formula, system, functional, remark, "E_rel of the initial state (ref. neutral DB alone, H₂(g) and one hole at the Ge VB edge) [eV]"
Ge3≡Ge• dangling bond near the HfO₂/Ge(001) interface, "0.7 Å into the Ge from interface 2, the lower (001) face of Ge against HfO2, total charge +1, reaction: Ge-H + H in a bond of the channel → bare Ge + H2", HSE06, one path at one site in one model; an end point may not be fully relaxed; may include a change elsewhere in the stack; the reactants have a lower arrangement; not checked against measurements, 0.15